DFT results

Compound, Symmetry, Theory, Remark, Energy of mixing from CdS and HgS in the R3m structure [meV/atom]
Cd5Hg7S12, Pm, WC, doubtful: it includes the strain energy of another functional's geometry, 2.432
CdHg11S12, Pm, MS0, doubtful: it includes the strain energy of another functional's geometry, 0.855